* kesterite Cu₂MnGeS₄: r2SCAN+rVV10 mean electron mass 0.34 m_e
* Li₂GeSeTe [P2₁/m]: r2SCAN meta-GGA mean electron mass 0.26 m_e
* LiBaSb [P6̄m2]: DFT (PBEsol) mean electron mass 0.14 m_e
* CuAl₃P₂Te₂ [P4̄m2]: HISS mean electron mass 0.40 m_e
* TlPbGaF6 [P3]: TASK mean electron mass 0.81 m_e
* Fr₂AgBiCl₆ [Fm3̄m]: r2SCAN+D3(BJ)-ATM mean electron mass 0.38 m_e
* Ba₅Au₂O₈ [I4/mmm]: SG4 mean electron mass 0.57 m_e
* Cs₂Li₄AsSb [Pmm2]: TASK mean electron mass 0.35 m_e
* Na₂TlBiI₄Br₂ [P1]: DFT (PBEsol) (remark: doubtful) mean electron mass 0.60 m_e
* LiNbRhIn [F-43m]: r2SCAN meta-GGA mean electron mass 0.32 m_e
* Ra₂Be₄AsP₃ [Amm2]: DFT (PBEsol) (remark: doubtful: the gap is so narrow that the bands may be inverted) mean electron mass 0.49 m_e
* PbSnSSe [R3m]: r2SCAN meta-GGA (remark: doubtful: the gap is so narrow that the bands may be inverted) mean electron mass 0.20 m_e